First-principles data

Formula, System, Functional, Electron affinity (EA) [eV]
(001)-oriented CaFe2O4-type Y2SrO4 surface, "top layer O, then O and Sr, from the bulk band edges", r²SCAN, 1.32